{"formula": "cesium hexachlorogermanate (Cs2GeCl6)", "case": "thin film exposing the (111) face, approx. thickness 11 Å, Cu instead of the outermost Cs", "xc": "PBE", "E_vac − E_CBM [eV]": 6.59}
{"formula": "HZO (HfZrO4)", "sg": "P21/m, monoclinic", "case": "(010) face, film 5.4 angstroms in thickness", "xc": "PBEsol", "VBM depth below vacuum [eV]": 5.18}
{"formula": "wurtzite cadmium sulfide", "sg": "P63mc, hexagonal", "case": "(11-20) face, film 8.4 angstroms in thickness", "xc": "PBE0@PBE", "VBM depth below vacuum [eV]": 7.17, "experiment": "CdS (P63mc): ionisation energy 7.21 eV"}
{"formula": "MoWSSe3", "sg": "P3m1", "case": "neutral S-on-W antisite, 24-atom cell, from the pure elements", "xc": "PBE+D3(BJ)", "formation energy E_f [eV]": 5.23}